First-principles data

Formula  Symmetry  Functional  Mean plasma frequency [eV]
rhombohedral Pt3Au2  R-3m, rhombohedral  r²SCAN, from the Fermi surface  6.77
orthorhombic Hf2TiN  Immm, orthorhombic  r²SCAN, from the Fermi surface  3.62
rhombohedral Ni3PtGa4  R3, rhombohedral  r²SCAN, from the Fermi surface  3.10
rhombohedral MoPd3  R-3m, rhombohedral  r²SCAN, from the Fermi surface  6.57
trigonal TaCo3Ga2  P-3m1, trigonal  r²SCAN, from the Fermi surface  2.11
MgPd2Si  Cmcm  r²SCAN+rVV10, from the Fermi surface  4.83
cubic Rh3Sb  Pm-3m, cubic  r²SCAN, from the Fermi surface  3.58